According to rev-vdW-DF2, cyclo[C(CH3)(CHC(CH3)(O))OSi] adsorbed on Rh(100) has an oxygen–silicon bond length in the adsorbate of 1.69 Å.